First-principles data

Compound & Space group & System & Method & Result \\
\hline
ZrTaC2 & R-3m & - & GGA-PBEsol & N(E$_F$) 0.290 states/eV per atom; average band velocity magnitude at E$_F$ 7.741 10⁵ m/s \\
BiCuH$_4$ & Cmmm & 2 GPa & r2SCAN meta-GGA & N(E$_F$) 0.189 states/eV per atom \\
Al$_6$MoTi & P4/mmm & - & r2SCAN meta-GGA & N(E$_F$) 0.235 states/eV per atom \\
Y6AlC2Pb & P4/mmm & - & r2SCAN meta-GGA & N(E$_F$) 0.288 states/eV per atom \\